Simulation summary

| Formula | Case | Method | Remark | IAO atomic charge of carbon in the electronic ground state [e] |
|---|---|---|---|---|
| SiO₂ on polar 4H-SiC surfaces | C atom (bonded to 3 Si at 1.84 to 1.85 Å; 2.3 Å from the defect's centre; 3.9 Å into the 4H-SiC from the interface at the Si face (0001) of 4H-SiC) at a Si vacancy with added 2 H (charge -1; spin moment 1 μB; 3.4 Å into the 4H-SiC from the interface at the Si face (0001) of 4H-SiC) in a stack | DFT-HSE06 | one small model of the interface | -0.85 |